polar orthorhombic (Pca21) ZrO2 with La on 6.25% of the cation sites and compensating vacancies on 1.56% of the O sites (stress-free, one quasi-random Zr30La2O63 cell, uniform polarization reversal with oxygen crossing the cation planes, through Pbcm) was studied in DFT-LDA (remark: the same calculation in r2SCAN+rVV10 missed its lab check; real films switch at far lower fields), where its intrinsic switching field from the maximum slope of the energy path, forward equals 15.2 MV/cm and its intrinsic coercive field from the maximum slope of the switching path, backward equals 14.5 MV/cm. Within r2SCAN meta-GGA, Ge2LaRu2 (space group I4/mmm, #139) (geometry optimized at the r²SCAN level) is found to have an average carrier speed at the Fermi level of 5.75 ×10⁵ m/s. Within r2SCAN-D4//ωB97X-D3(BJ), the removal of one hydrogen atom from an isolated CHClBrI molecule to leave CClBrI (remark: not checked against measurements) is found to have a BDE at 0 K of 3.67 eV. Within harmonic transition-state theory on optB88-vdW//rev-vdW-DF2, the bond-breaking step MoF6* → MoF5* + F* on fluorine-precovered molybdenum (110), 7.1 F nm⁻² (cell cross-section 1.12 nm^2) (remark: the same calculation in rev-vdW-DF2 missed its lab check on clean surfaces' barriers; the layer rearranges into a higher form than its reference, and a lower one may exist; an adsorbed state may be short-lived; no saddle, as the path falls straight to the products; further bonds break past the saddle) is found to have a log10 of the forward rate constant in s⁻¹ at 200 °C of 10.0, a log10 of the forward rate constant in s⁻¹ at 300 °C of 10.1 and a log10 of the forward rate constant in s⁻¹ at 400 °C of 10.2. Within r2SCAN meta-GGA, the H_i–Ga_In pair in bixbyite indium oxide (space group Ia-3, #206) (charge +1, on the In site with 6 O at 2.13 to 2.23 Å, atom: O with 1 H at 0.99 Å, 3 In at 2.19 to 2.24 Å and 1 O at 2.57 Å, 1.0 Å from the defect) is found to have a ground-state Bader charge of O of -1.32 e and a shift in the QTAIM atomic charge of O from its value in the defect-free crystal of -0.03 e. Within DFT (PBEsol), GeNiPt2 (space group Fmmm, #69) (relaxed using the r2SCAN functional, a the shortest axis and c the longest) is found to have a ρ₀λ product along a (constant mean free path approximation) of 53.6 ×10⁻¹⁶ Ω m², a ρ₀λ product along b (constant mean free path approximation) of 42.4 ×10⁻¹⁶ Ω m², a resistivity–mean free path product for transport along c, constant-λ approximation of 50.1 ×10⁻¹⁶ Ω m² and a ρ·λ (constant-MFP model, with ρ taken as 3/Tr σ) of 48.2 ×10⁻¹⁶ Ω m². An In atom (bonded to 5 O; to 6 O without the defect; 3.89 Å from the defect) at an O vacancy (charge +2; the missing O was bonded to 2 In and 1 Ga; nearest metals In at 2.2 Å, Ga at 2.5 Å, In at 2.5 Å, Zn at 3.4 Å and In at 3.9 Å) in amorphous In-Ga-Zn-O (In:Ga:Zn = 1:1:2) was studied in LAK on r2SCAN geometries (remark: such values missed their lab check, which had only other elements; a learned potential made the glass; includes a lasting rearrangement of the glass), where its indium-115 quadrupolar coupling C_Q equals 105 MHz. The reaction SiMe3(NMe2) → SiMe3* + NMe2* (SiMe3(NMe2) = (dimethylamino)trimethylsilane) on amorphous HfO2 with no terminating surface groups (simulation cell cross-section 1.19 nm²) was studied in HSE06-D3(BJ)//r2SCAN+rVV10 (remark: not checked against measurements; one patch of a glass that a learned potential made), where its E(adsorbed products) − E(separated reactants), with the surface annealed equals -2.84 eV.